Simulation summary

Within r2SCAN, the Cd3SeTe2(010) surface (Imm2) (d_slab = 20.2 Å) is found to have an ionization potential of 5.61 eV.

An isolated sheet of 1T-platinum(IV) selenide (P-3m1) (number of layers: 2) was studied in PBEsol, where its ionization potential equals 4.75 eV.

Within PBE, the 4H-germanium(0001) surface (19.7-Å-thick slab passivated with hydrogen) is found to have an ionization potential of 4.21 eV.

Within r²SCAN+rVV10, an isolated sheet of In4TeSSe2 (Cm) (number of layers: 2) (remark: doubtful) is found to have an ionization potential of 6.04 eV.

Within PBE, the HgCd3S2Se2(010) surface (Cm) (d_slab = 4.3 Å) is found to have an ionization potential of 5.91 eV.

Within rev-vdW-DF2, an isolated sheet of CdP2SnS6 (R-3) (number of layers: 2) is found to have an ionization potential of 5.81 eV.

An isolated sheet of BiSnSbTe4 (R3m) (number of layers: 2) was studied in rev-vdW-DF2 (remark: doubtful), where its ionization potential equals 5.03 eV.

the ferroelectric orthorhombic zirconium(IV) oxide(100) surface (d_slab = 5.3 Å) was studied in PBE, where its ionization potential equals 7.16 eV.